First-principles data

crystal  system  functional  remark  transition-state energy ETS referenced to an isolated neutral DB, H2(g) and a hole at the germanium valence band edge [eV]  relative energy of the final state (zero = isolated neutral dangling bond + H2 gas + hole at EV of Ge) [eV]
near-interface Ge dangling bond (back bonds: 2 Ge, 1 O) in GeO2 on Ge(001)  0.9 Å into the Ge from interface 1, total charge +1, reaction: Ge-H + H on an anion → bare Ge + H2  HSE06  one path at one site in one model; not checked against measurements  0.38  0.26
•Ge≡Ge3 defect near the SiO2/Ge(001) interface  0.7 Å into the Ge from interface 1, total charge +1, reaction: Ge-H + H on an anion → bare Ge + H2  HSE06  one path at one site in one model; not checked against measurements  0.72  0.41